InGaAl2N4 (P3m1), (0001) biaxial strain, ε_∥ = +2%, ε_⊥ = 0 by PBE → mean electron effective mass 0.17 m_e
Ga3P2As (P3m1), fixed In3P2As cell by MACE-MPA-0 (machine-learned potential) → lowest optical phonon at the zone centre (negative if imaginary) 65.75 cm⁻¹
AlB3N3As (P3m1) by GFN1-xTB (tight binding) → bulk modulus 71 GPa
MgSnO2 (Imma) by HSE06@PBE → computed band gap 2.4 eV
Zn3SSe2 (I-4m2) by PBEsol (remark: without LO-TO splitting) → highest zone-center phonon frequency 295 cm-1
Fe6PtNi (P4/mmm), +2% biaxial strain parallel to (001) by WC → net magnetic moment 2.1 μB/atom
W2Mo2SSe7 (Pm) by GFN1-xTB (tight binding) → volume 19 Å³/atom
In4Al3GaS12 (R3) by SevenNet-l3i5 (machine-learned potential) → bulk modulus 79 GPa
In5NP2As2 (R3m) by PET-OMAD-S (machine-learned potential) → formation energy 0.0 eV/atom
HfZrTi2O8 (Amm2) by MACE-MPA-0 (machine-learned potential) → formation energy -3.3 eV/atom
NaSn (P4/mmm) by revPBE → density of states within about 0.2 eV of the Fermi level 0.479 states/eV per atom, mean Fermi velocity 9.967 10⁵ m/s
Mg4GeSiO8 (F-43m) by MACE-MPA-0 (machine-learned potential) → lowest optical phonon at the zone centre (negative if imaginary) 190.8 cm⁻¹
Ca3MnReSe7 (I4mm) by PBEsol → density of states within about 0.4 eV of the Fermi level 0.516 states/eV per atom, spin polarisation near the Fermi level -2.53 %, largest spin moment on one atom 3.497 μB
IrPt2NiAl4 (Pmm2) by LDA → density of states within about 0.2 eV of the Fermi level 0.354 states/eV per atom
GaBi (R-3m) by LDA → bulk modulus 55 GPa
Cu2ZnSnO4 (P-3m1) by PBEsol → volume 13 Å³/atom
InGa5P4 (R3m) by SevenNet-0 (machine-learned potential) → formation energy -0.3 eV/atom
Hf3ZrO8 (I-42m), +1% axial strain in the [001] direction by PBEsol → mean transverse strain -0.111 %
TiTaNb2Co8 (P3m1) by SevenNet-0 (machine-learned potential) (remark: without LO-TO splitting) → highest zone-center phonon frequency 320 cm-1
TaNbAsP (Cm), -2.25% biaxial strain parallel to (010) by PBE → density of states within about 0.2 eV of the Fermi level 0.152 states/eV per atom, energy relative to the unstrained cell 14.59 meV/atom, mean in-plane stress, positive in tension -6.229 GPa
SnO2 (tin dioxide) (P3221) by LAK → mean electron effective mass 0.33 m_e; vs experiment: SnO2 (rutile, P42/mnm): electron mass 0.24 m_e
δ3-molybdenum mononitride, -1% biaxial strain parallel to (0001) by PBE → strain normal to the (0001) plane 0.587 %
SnSiGe2 (P2) by PET-OMat-S (machine-learned potential) → formation energy 0.3 eV/atom
ScGa2AlO6 (R3) by MACE-MPA-0 (machine-learned potential) → volume 10 Å³/atom